{"compound": "tetragonal Fe₃Pt", "space_group": "P4/mbm", "method": "r²SCAN", "magnetization M [Bohr magnetons per atom]": 2.3, "experiment": "Fe3Pt (Cu3Au (L1_2) type, ordered, Pm-3m): saturation moment per atom = 2.2 μB (extrapolated to 0 K, magnetization)"}
{"compound": "Co2Rh4Be3Al2", "space_group": "I4/mmm", "method": "PBEsol", "magnetization M [Bohr magnetons per atom]": 0.0}